| formula | symmetry | system | method | result |
|---|---|---|---|---|
| NaAlTe2 | #43 | - | r²SCAN+rVV10 | density 4.02 g/cm3; energy above the lowest-energy combination of other phases 6 meV atom⁻¹; energy of cohesion 3.28 eV atom⁻¹ |
| Ba3SrN2F2 | Cm | - | r²SCAN | ε_∞ 4.86; lowest optical phonon frequency at Γ 62 cm-1; max. Gamma-point phonon frequency (incl. LO/TO splitting) 452 cm-1; average frequency ω_avg of the polar lattice vibrations 96 cm-1 |
| HfNbTe | #129 | wavelength: 633, thickness: 10 | r²SCAN, for the best-conducting or the mean polarisation | lowest plasmon resonance energy (max-conductivity or avg. polarization) 18.91 eV |
| Li7AuN2 | #65 | - | r²SCAN+rVV10 | formation energy per atom -0.44 eV atom⁻¹ |